Crystal	Symmetry	Case	Functional	Remark	Result
HfSi8Ti2Zr	Pmm2	Sc substituting for Zr, 1 of 4 replaced	HSE06 hybrid DFT	-	DOS within ~0.4 eV of E_F 0.192 states/eV per atom
Cd2MgSe4Zn	P-42m	neutral Zn vacancy defect, supercell of 32 atoms	DFT (PBEsol)	doubtful: the moment doesn't fit the electron count, so bands are partly filled on this k-mesh	net spin magnetization integrated over the cell 0.650 μ_B; highest spin magnetic moment among all atomic sites 0.064 μ_B